Simulation summary

Compound & System & Theory & Remark & Mean length of the stretching bonds [Å] \\
\hline
(101) surface of α-cristobalite SiO$_2$ with 4.9 Q³ silanols/nm² & band of the Si-O stretch of OH bonded to Si (mixed with the bend of OH bonded to Si; motion of the slab's own bonds; the lower in wavenumber of 2 such; 3 modes per cell) at the reacting site after the step O-MoOCl3* + H → O-MoOCl2* + HCl (earlier: MoOCl4 binds at O-H and loses Cl as HCl), 1.6 nm² cell & PBEsol & the product may have lower forms & 1.639 \\